Computed values

| formula | case | theory | remark | result |
|---|---|---|---|---|
| amorphous SiO2 with 4.1 × 10¹⁴ Si-CH3 groups/cm² | etch step (*O)2Si(CH3)2 + HF(g) → (*O)2SiF(CH3) + CH4(g) (HF replacing CH3), at the Si that starts bonded to O at 1.64, O at 1.65, C at 1.84 and C at 1.85 Å, whose 1.84 Å bond breaks, 1.45 nm² cell | transition-state theory on RPBE//r2SCAN+rVV10 | r2SCAN+rVV10 missed its lab check on barriers; may include the release of crowding strain; one patch of a glass that a learned potential made; one site of one small amorphous model | log10 reaction rate (s⁻¹ per free site, from gas, 1 Torr, 25 °C) -28.0; log10 reaction rate (s⁻¹ per free site, from gas, 1 Torr, 250 °C) -14.9; log10 reaction rate (s⁻¹ per free site, from gas, 1 Torr, 600 °C) -7.9; common logarithm of the rate coefficient in s⁻¹ for crossing the barrier from the adsorbed state at 25 °C -21.0 |
| interstitial F in a stack of orthorhombic Hf0.5Zr0.5O2 between TiN(111) electrodes with 5.6 more O per nm² | 1.6 Å inside the electrode from interface 1, 6.3×10¹³ per cm² | DFT-r2SCAN | one site in one model; the defect moves or rebonds away from this site; not checked against measurements | defect formation energy for electrons exchanged with the electrode Fermi level, with respect to F2 molecules -1.34 eV |
| gas-phase reaction CdCl2 → CdCl + Cl | - | a collision-limit estimate on ωB97M-V//PBE0-D3(BJ) | not checked against measurements | log₁₀ of the upper-bound high-pressure-limit rate coefficient in s⁻¹ at 200 °C -25.8; log₁₀ of the upper-bound high-pressure-limit rate coefficient in s⁻¹ at 300 °C -18.3; log₁₀ of the upper-bound high-pressure-limit rate coefficient in s⁻¹ at 400 °C -13.1 |
| pristine TiN (100) facet | surface Ti atom (bonded to 5 N, and to O of the adsorbate; 0.1 Å above the adsorbate-free surface's top heavy atom) beside intact adsorbed NO, coverage 0.86 per nm² | r2SCAN ΔSCF on r2SCAN+rVV10 geometries | its lab check passed, but had no case like this | titanium 2p3/2 core-electron binding energy shift (ΔCEBE) from the same level in the substrate 0.56 eV; Ti 2p3/2 XPS shift due to initial-state effects, measured from the substrate's own peak 0.57 eV; final-state contribution to the Ti 2p3/2 core-level shift relative to the substrate peak -0.01 eV |
| reaction AlH3Cl* + Cu* → AlH2Cl* + CuH* on Cu(111) | - | harmonic transition-state theory on optB88-vdW//rev-vdW-DF2 | the same calculation in rev-vdW-DF2 missed its lab check on barriers; the saddle is only one stage's, and another may be higher; DFT didn't follow the whole path | log10 of the forward rate constant in s⁻¹ at 200 °C, per site at unit coverages 10.9; log10 of the forward rate constant in s⁻¹ at 300 °C, per site at unit coverages 11.3; log10 of the forward rate constant in s⁻¹ at 400 °C, per site at unit coverages 11.7; log10 of the reverse reaction rate per site in s⁻¹ at unit coverages and 300 °C 12.7 |
| one hydrogen atom introduced into the amorphous Pd78Cu6Si16 structure | in one cell, at the highest saddle of the easiest endless path, with nearby atoms Cu 1.67, Pd 1.70, Pd 1.76 Å away, without zero-point energy | PBEsol on rescaled r2SCAN geometries | the same calculation in r2SCAN missed its lab check on diffusion barriers; for H in metallic glasses such barriers are mostly above the measured ones; a learned potential made the glass | per-atom permeation barrier relative to gaseous H2 -0.04 eV; activation energy of the diffusion coefficient 0.37 eV |
| bromine–tantalum neutral-atom pair in isolation | lowest electronic state found, spin-unrestricted | scalar-relativistic ωB97M-V | unlike r2SCAN's | difference between the numbers of majority- and minority-spin electrons at 0.4 Å 0.00; difference between the numbers of majority- and minority-spin electrons at 1.3 Å 2; difference between the numbers of majority- and minority-spin electrons at 1.4 Å 2; difference between the numbers of majority- and minority-spin electrons at 1.5 Å 2; difference between the numbers of majority- and minority-spin electrons at 1.6 Å 2; difference between the numbers of majority- and minority-spin electrons at 1.8 Å 2 |
| first transition state in the aqueous cleavage of the Si-C bond of SiF3-CH2SiH3 (a cluster model of SiC or SiCO) by water | 3 further explicit waters, in pure water, associative path; at this point: Si-O forms | B3LYP-D4/C-PCM | - | Si–C distance to the leaving group 1.834 Å; abs(ν_imag) 142 cm^-1; forming Si–O bond distance 2.272 Å; angle between the forming bond and the leaving-group bond 85 degrees |